## Cs₂TaOI₅ (space group I4mm, no. 107)
evGW0@PBEsol results
theoretical Eg: 3.32 eV